With SOGGA, we obtain for tetragonal La2AgZn3Ga4 [P-4m2, No. 115] a density of states within about 0.4 eV of the Fermi level of 0.375 states/eV per atom.
Calculations on the neutral barium vacancy (VBa) (18-fold site) in hexagonal Ba3In3Ga2 [P63/mmc, No. 194] (32-atom supercell) with HSE06 yield a density of states within about 0.4 eV of the Fermi level of 0.467 states/eV per atom.
With HISS, we obtain for the neutral tantalum vacancy (VTa) in orthorhombic TaCuGe [Pnma, No. 62] (24-atom supercell) a density of states within about 0.4 eV of the Fermi level of 0.236 states/eV per atom.
Calculations on antiperovskite Fe3NiN with SCAN yield a density of states within about 0.4 eV of the Fermi level of 0.732 states/eV per atom, a spin polarisation near the Fermi level of -76.82 % and a largest spin moment on one atom of 2.747 μB.